* hexagonal bismuth tellurochloride in No. 186, sheet, 2L: r2SCAN+D3(BJ) cleaving energy 0.31 J/m2
* monoclinic BiSb3Se2Te4 in No. 6: PBE+D3(BJ) heat of formation -0.19 eV/atom